When r-BN (space group R3m) is calculated with r2SCAN+rVV10 and r2SCAN, the dimensionless Fröhlich coupling strength for electrons is 0.459, the stabilisation energy of the electron polaron is 82 meV, the polaron mass for electrons is 0.56 m0, the hole Fröhlich coupling constant is 0.640, the E_bind of the hole polaron is 110 meV and the polaron-renormalised hole mass is 1.1 m0. We ran r2SCAN meta-GGA on Bi₂ZnS₄ (space group C2/m) (remark: has imaginary modes; without LO-TO splitting) and found that its maximum zone-center phonon frequency (no LO-TO splitting) is 335 cm⁻¹.